Calculations on a (112̄0)-oriented iron palladium surface (space group R3̄m, #166) (5.4 Å thin film) with DFT-PBE yield a near-Fermi-level density of states (DOS, window half-width ≈ 0.2 eV) of 0.879 states/eV per atom.
With RPBE, we obtain for Mo₃Ir (space group P4₂/mmc, #131) (biaxially strained by -1.2% in the (001) plane) a near-Fermi-level density of states (DOS, window half-width ≈ 0.4 eV) of 1.054 states/eV per atom.
Calculations on a (110)-oriented film of cadmium(II) selenide (thickness ≈ 9 Å, S substituted for the outermost Se) with PW91 yield an electron affinity (EA) of 4.4 eV.
Calculations on a (100)-oriented SnSi₃ surface (space group Pmn2₁, #31) (slab thickness 6.0 Å, H-passivated) with BLYP yield an electron affinity (EA) of 3.1 eV.
With PET-OMat-S (machine-learned potential), we obtain for Hg₃PbS₄ (space group Pm3̄m, #221) a formation energy of -0.1 eV/atom.
Calculations on BiSbSeSTe (space group Cm, #8) with PBE+D3(BJ) yield a theoretical band gap of 0.7 eV.
Calculations on an atomically thin sheet of CaH₄CdO₄ with HSE06@PBE yield an electron affinity (EA) of 1.5 eV.
Calculations on C substituting for N (site 2 of 2) in β-Sn3N4 (space group P63/m) (1 in 16) with DFT-PBEsol yield an a of 8.898 Å, a cell parameter along the c axis of 3.427 Å, a mean dopant–neighbour distance over the 3 closest atoms of 2.101 Å and a per-atom volume change ΔV/V_0 of 1.302 %.
With DFT-r2SCAN, we obtain for a (111)-oriented cubic cadmium difluoride surface (15.8 Å thin film) a surface energy σ of 0.5 J/m^2.
With PBE+D3(BJ), we obtain for a sheet of WMoS4 (space group Cm) (1 layer) an electron affinity (EA) of 4.0 eV.
With PET-MAD-S 1.6 (machine-learned potential), we obtain for a (001)-oriented orthorhombic platinum monosilicide surface (8.9 Å thin film) a surface energy σ of 1.6 J/m^2.
Calculations on rock-salt LiCl (space group Fm-3m) with DFT-PBEsol yield a theoretical band gap of 6.3 eV. In experiments on LiCl (Fm-3m), the band gap is 9.4 eV (NaCl structure).
With optB88-vdW, we obtain for the (010) surface of TaNbP2 (space group Pc) (14.1 Å film) an ionization energy of 4.0 eV.
Calculations on Ge₃Si (space group P6₃mc, #186) with TPSS (remark: doubtful: it includes the strain energy of another functional's geometry) yield a formation energy of 0.0 eV/atom.
Calculations on a neutral Se vacancy (next to 2 Sn and 1 Zr) in a sheet of ZrSnSe4 (36-atom cell) with DFT-PBE yield a vertical height h between the lowest and highest atoms of 3.394 Å, an average outward breathing displacement of the defect's nearest neighbours of 0.343 Å and a largest displacement magnitude among host-lattice atoms of 0.418 Å.
Calculations on the (100) surface of SnSiO4 (space group P-421m) (6.7 Å film) with DFT-PBEsol yield an electron affinity (EA) of 5.8 eV.
With PET-OMAD-S+D3(BJ) (machine-learned potential), we obtain for In₃Se₂S (space group Cm, #8) a formation energy of -0.5 eV/atom.
With DFT-r2SCAN, we obtain for the (10-10) surface of HfSiO4 (space group P63mc) (5.1 Å film) an electron affinity (EA) of 2.7 eV.
With PBE+D3(BJ), we obtain for ZrSn3Se3S5 (space group P1) a formation energy of -0.7 eV/atom.
Calculations on a neutral Ti vacancy in epsilon-dititanium nitride (24-atom supercell) with DFT-PBE yield a near-Fermi-level density of states (DOS, window half-width ≈ 0.4 eV) of 0.628 states/eV per atom.
With DFT-PBEsol, we obtain for Al2AsSb (space group P3m1) (remark: without LO-TO splitting) an ω_max(Γ) of 354 cm⁻¹.
With Stillinger-Weber (force field), we obtain for Hg₄Se₃S (space group P4̄3m, #215) an average volume per atom of 27 A^3/atom.
With DFT-PBE, we obtain for a (010)-oriented beta-tungsten diphosphide surface (16.8 Å thin film) a surface energy σ of 1.4 J/m^2.
Calculations on a (100)-oriented CoPdGe₂ surface (space group Pmn2₁, #31) (10.2 Å thin film) with DFT-PBE yield a near-Fermi-level density of states (DOS, window half-width ≈ 0.2 eV) of 0.499 states/eV per atom.